First-principles data

compound, system, functional, remark, result
the reaction HfHCp(NH)* → HfCp(NH)* + H* on Hf/N-terminated HfN(100), -, r2SCAN+rVV10//rev-vdW-DF2, this method puts whole depositions too far uphill, reaction energy at infinite separation of the adsorbed species 0.64 eV
(01-12) InF3, "ligand transfer F* + SiCl4 → Cl* + SiFCl3, which hands Cl to a top In atom (originally bonded to 6 F; already with 2 Cl in place of as many F), cell area 1.17 nm²", HSE06-D3(BJ)//r2SCAN+rVV10, not checked against measurements; a state may be metastable, "reaction energy with the surface in its lowest-energy configuration found, separated reactants to separated products -0.47 eV"
β-Si3N4(10-10) with 4.5 NH2 and 4.5 NH per nm², "etch step (*N)2SiF2 + HF(g) + HF(g) → (*N)SiF3 + *NH + HF(g) (HF breaking the Si-N back bond, with a second HF as the proton's relay; once the site has reacted with 1 HF), 1.32 nm² cell", HSE06-D3(BJ)//r2SCAN+rVV10 with a ωB97M-V cluster correction, not checked against measurements, E_rxn (non-interacting products minus non-interacting reactants) -1.04 eV; E(adsorbed products) − E(separated reactants) -1.54 eV; desorption energy of the gas-phase product 0.50 eV
reaction H2O* + O* → 2 OH* on Al/Cu-terminated θ-CuAl2(101), -, rev-vdW-DF2, not checked against measurements, reaction energy at infinite separation of the adsorbed species -0.16 eV
the reaction Rh(C2H4)2(acac)* + O* → Rh(CH3C(O)CHC(CH2)O)(C2H4)2* + OH* on Rh(100), acac: acetylacetonate, optB88-vdW//rev-vdW-DF2, this method puts whole depositions too far uphill, reaction energy at infinite separation of the adsorbed species -0.53 eV
"hydroxylated monoclinic HfO2(-111), with 2.3 terminal OH and 2.3 bridging OH per nm²", "reaction O-H* + O-InMe2* → (O)2InMe* + CH4 (later ligand exchange; following O-H* + InMe3 → O-InMe2* + CH4; the grafted In is bonded to one O and one OH of the surface), 1.31 nm² cell", HSE06-D3(BJ)//r2SCAN+rVV10, not checked against measurements, "reaction energy ΔE with the products at infinite separation 0.69 eV; reaction energy to the bound products, pre-desorption 0.43 eV; gaseous product desorption energy 0.26 eV"
the reaction SiN(CH3)2* + H* → HN(CH3)2* + Si* on Sc/Si-terminated ScSi(010) (axes c < a < b), -, RPBE//rev-vdW-DF2, not checked against measurements, reaction energy at infinite separation of the adsorbed species -0.31 eV
SiCl3F(ads) → SiCl2F(ads) + Cl(ads) on Ti5Si3(0001) with mixed Si/Ti termination, -, rev-vdW-DF2, not checked against measurements; the program warned about an electronic state, reaction energy at infinite separation of the adsorbed species -2.01 eV
(110) surface of germanium with every outermost atom terminated by a single hydrogen atom, "etch step (*Ge)GeF3 → *GeF + GeF2(g) (GeF2 leaving; once the site has reacted with 2 HF), in-plane cell area of 1.36 nm²", RPBE//r2SCAN+rVV10, r2SCAN+rVV10 missed its lab check on desorption; may include the relief of strain in an etched pit, reaction energy ΔE with the products at infinite separation -1.03 eV
glassy HfSiO4, "reaction Si-O + HCl → Si-Cl + H-O of one molecule with one Si-O bond, for cleavage of an individual 1.57 Å Si–O bond chosen for a low-lying transition state, target Si bearing 4 O, departing O shared by 1 Si and 1 Hf, bridging angle 163°", PBE0-D3(BJ) on r2SCAN+rVV10 geometries, the same calculation in r2SCAN+rVV10 missed its lab check on reaction energies; a learned potential made the glass; other bonds change too; the search is unsure in glasses with a metal; the molecule splits at another bond first; the attacked bond doesn't fully break, "energy of reaction from the separated gas molecule and glass, negative when energetically favored 0.63 eV"
bare c(4×4)β-reconstructed GaAs(001) surface, "reaction GeH4(g) → GeH3* + H* (dissociative adsorption) at the two atoms of one dimer (bare As and bare As), middle dimer in its block, cell area 1.28 nm²", HSE06-D3(BJ)//r2SCAN+rVV10, not checked against measurements; other bonds change too, reaction energy from separated reactants to product 0.38 eV
dissociation of SiCl3N(C(CH3)(NCH3))(CH3)* into SiCl2N(C(CH3)(NCH3))(CH3)* and Cl* on Co/Si-terminated CoSi2(110), -, r2SCAN+rVV10//rev-vdW-DF2, "not checked against measurements; a lower, chelated state may have been missed", reaction energy at infinite separation of the adsorbed species -1.85 eV
otherwise clean Si(001)-(2×1), "reaction Br* + H* → HBr(g) (recombinative desorption) at facing atoms of two dimer rows (Si-Br and Ge-H), simulation cell of area 2.36 nm²", r2SCAN+rVV10, "not checked against measurements; a state with two lone dangling bonds may have a lower, spin-polarized form", reaction energy ΔE with the products at infinite separation 2.37 eV
reaction Al(CH3)(Cp)* → Al(Cp)* + CH3* on Al-terminated NiAl(100), -, RPBE//rev-vdW-DF2, "this method puts whole depositions too far uphill; an adsorbate's ring lies on the surface, and has nearly left its metal", reaction energy at infinite separation of the adsorbed species -0.24 eV
amorphous GeS2, "reaction Ge-S + HBr → Ge-Br + H-S of one molecule with one Ge-S bond, at one 2.35 Å bond picked for a low transition state, with the attacked Ge bonded to 2 S, and the leaving S to 2 Ge at an angle of 83° to the bond", r2SCAN on r2SCAN+rVV10 geometries, the same calculation in r2SCAN+rVV10 missed its lab check on reaction energies; a learned potential made the glass, "energy of reaction from the separated gas molecule and glass, negative when energetically favored -0.57 eV"
amorphous Al2SiO5, "reaction Si-O + H2 → Si-H + H-O of one molecule with one Si-O bond, mean over 3 typical bonds", r2SCAN on r2SCAN+rVV10 geometries, the same calculation in r2SCAN+rVV10 missed its lab check on reaction energies; a learned potential made the glass; the search is unsure in glasses with a metal; at some sites the attacked bond doesn't fully break, "energy of reaction from the separated gas molecule and glass, negative when energetically favored 1.66 eV"
elementary step Zr(C2H5)Cl3(ads) + H(ads) → ZrCl3(ads) + C2H6(ads) on D023-ZrAl3(110) (Al termination), -, RPBE//rev-vdW-DF2, this method puts whole depositions too far uphill, reaction energy at infinite separation of the adsorbed species -0.21 eV
surface reaction Si3H8* → SiH3SiH2SiH2* + H* on silicon-terminated tetragonal MoSi2(112) precovered with 1.8 C6H6/nm², A = 1.65 nm², optB88-vdW//rev-vdW-DF2, not checked against measurements; an adsorbed state may be short-lived, reaction energy at infinite separation of the adsorbed species -0.66 eV
amorphous WO3, "reaction W-O + HF → W-F + H-O of one molecule with one W-O bond, mean over 3 typical bonds", r2SCAN on r2SCAN+rVV10 geometries, "the same calculation in r2SCAN+rVV10 missed its lab check on reaction energies; a learned potential made the glass; its cells are open ones, with large voids; the search is unsure in glasses with a metal; at some sites the attacked bond doesn't fully break", "energy of reaction from the separated gas molecule and glass, negative when energetically favored 0.01 eV"
the reaction HI* → H* + I* on Mo(110) precovered with 8.9 Cl per nm², 1.12 nm² cell, RPBE//rev-vdW-DF2, "not checked against measurements; the layer rearranges into a higher form than its reference, and a lower one may exist", reaction energy at infinite separation of the adsorbed species 0.21 eV
elementary step SiH3Cl* → SiH3* + Cl* on NiSi(111) (Ni/Si termination) precovered with 6.9 Cl nm⁻², A = 1.16 nm², optB88-vdW//rev-vdW-DF2, "not checked against measurements; the layer rearranges into a higher form than its reference, and a lower one may exist", reaction energy at infinite separation of the adsorbed species 0.05 eV
reaction Ru(dmbd)* → Ru* + dmbd* on Al/Ru-terminated RuAl(110), "dmbd: 2,3-dimethylbutadiene", RPBE//rev-vdW-DF2, this method puts whole depositions too far uphill, reaction energy at infinite separation of the adsorbed species 0.61 eV
the reaction Rh(acac)3* → Rh(acac)2* + acac* on Al/Rh-terminated RhAl(110), acac: acetylacetonate, rev-vdW-DF2, this method puts whole depositions too far uphill, reaction energy at infinite separation of the adsorbed species -1.96 eV
glassy GeSe2, "reaction Se-Se + CH3OH → Se-OCH3 + H-Se of one molecule with one Se-Se bond, mean of representative bonds, n = 3", r2SCAN+rVV10, this method missed its lab check on reaction energies; a learned potential made the glass; at some sites it includes a lasting rearrangement of the glass, "energy of reaction from the separated gas molecule and glass, negative when energetically favored 1.11 eV"
the reaction SiCl2CH3* → CH3* + SiCl2* on Si-terminated HfSi(210) (axes b < c < a), -, optB88-vdW//rev-vdW-DF2, not checked against measurements, reaction energy at infinite separation of the adsorbed species 0.94 eV
SiHI2* → SiHI* + I* on the Si/Ti-terminated C54-TiSi2(131) surface (lattice parameters a < b < c), -, rev-vdW-DF2, not checked against measurements, reaction energy at infinite separation of the adsorbed species -0.76 eV
otherwise adsorbate-free AlAs(110) surface, "reaction PHC(CH3)3* → PH* + H* + CH2C(CH3)2(g) (β-hydride elimination; the group's β H atom goes to a surface As atom that is bonded to its site) at two bonded surface atoms (Al-PHC(CH3)3 and As-H), surface supercell of 1.36 nm²", HSE06-D3(BJ)//r2SCAN+rVV10, not checked against measurements; its electronic state is in doubt, "E_rxn, adsorbed final state, no desorption 2.36 eV; product desorption energy 0.65 eV"
"Si(111), with one H on each top Si atom", "etch step (*Si)2SiI2 → the surface without it + SiI2(g) (SiI2 leaving; once the site has reacted with 1 HI), 1.15 nm² cell", HSE06-D3(BJ)//r2SCAN+rVV10, not checked against measurements; the product is barely a minimum, "E(adsorbed products) − E(reactants), before desorption 2.47 eV"
"adsorbed CH3CH2CH2 → adsorbed CH3CHCH2 + adsorbed H on η2-CuAl(001) with Al/Cu termination, lattice axes labelled so that b < c < a", -, RPBE//rev-vdW-DF2, not checked against measurements, reaction energy at infinite separation of the adsorbed species 0.37 eV
otherwise adsorbate-free AlSb(110) surface, "reaction CH3* + H* → CH4(g) (recombinative desorption) at two bonded surface atoms (Al-CH3 and Sb-H), surface supercell of 1.61 nm²", rev-vdW-DF2//r2SCAN+rVV10, not checked against measurements, "reaction energy with products at infinite separation -0.18 eV; E_rxn, adsorbed final state, no desorption -0.33 eV; product desorption energy 0.15 eV"
reaction Zr(CH3)2Cp2* → Zr(CH3)Cp2* + CH3* on Si-terminated ZrSi2(021) (axes c < a < b), -, optB88-vdW//rev-vdW-DF2, this method puts whole depositions too far uphill, reaction energy at infinite separation of the adsorbed species -1.11 eV
elementary step Pt(CO)2* + * → Pt(CO)* + CO* on Pt(111), -, r2SCAN+rVV10//rev-vdW-DF2, this method puts whole depositions too far uphill, reaction energy at infinite separation of the adsorbed species -0.23 eV